SrV2O5 in Pmmn, No. 59 by HSE06 (on a learned potential's structures, which DFT didn't relax again where its forces were small, with any size correction from that potential's own relaxations, and in HSE06's lattice) (remark: here with no correction for the supercell's size) → hydrogen interstitial migration energy along the most favorable pathway (HSE06) 0.307 eV